At the r²SCAN+rVV10 level, an O atom (in C5O5W; bonded to C; one of 5 alike) of the adsorbed product of the step W(CO)6 → W(CO)5* + CO* on clean Cu(111) surface (surface coverage 1.14 nm⁻²) (remark: the product may have lower forms) shows a bonded O–C distance of 1.15 Å and a height z (z = 0 at the top heavy atom of the adsorbate-free surface) of 2.8 Å.

According to r²SCAN+rVV10, an O atom (in CHO2; bonded to C; accepting an H bond from O) of reacted HCOOH (split into CHO2 (on La) and H (on O)) on hydroxylated hexagonal La2O3(0001), with 10.0 OH per nm² (coverage 0.83 per nm²) (remark: one of several forms of this termination; the surface is metastable, as it has a lower form; other products may be lower) has a bonded O–C distance of 1.24 Å, a hydrogen-bond distance to the H of the donor O–H group of 1.67 Å and a height z (z = 0 at the top heavy atom of the adsorbate-free surface) of 1.8 Å.

According to r²SCAN+rVV10, an O atom (bonded to C) of intact adsorbed CO on bare In0.5Ga0.5As(110) surface (surface coverage 0.69 nm⁻²) (remark: the alloy is an ordered stand-in) has a bonded O–C distance of 1.13 Å and a height z (z = 0 at the top heavy atom of the adsorbate-free surface) of 2.2 Å.

According to r²SCAN+rVV10, an O atom (in C6H15O6Si; bonded to C and O) of the adsorbed product of the step O-Si(OEt)3* + O3 → O-Si(OEt)2(OCHMe-OOOH)* (earlier: Si(OEt)4 binds at O-H and loses OEt as EtOH) on α-cristobalite SiO2(101) slab with single (Q3) silanols at a coverage of 4.9 nm⁻² (surface coverage 0.61 nm⁻²) (remark: the product may have lower forms) has a bonded O–C distance of 1.41 Å, an internuclear distance of the oxygen-oxygen bond of 1.47 Å and a height z (z = 0 at the top heavy atom of the adsorbate-free surface) of 1.5 Å.

According to r²SCAN+rVV10, an O atom (in C8H10O2Ru; bonded to C; the lower in binding energy of 2 such) of the adsorbed product of the step Ru(dmbd)(CO)3 → Ru(dmbd)(CO)2* + CO* (dmbd = 2,3-dimethylbutadiene) on Pt(111)-(2×2) with 0.25 ML of O in fcc sites (surface coverage 0.94 nm⁻²) (remark: the program warned about the relaxation's electronic state; the product may have lower forms) has a bonded O–C distance of 1.17 Å and a height z (z = 0 at the top heavy atom of the adsorbate-free surface) of 1.7 Å.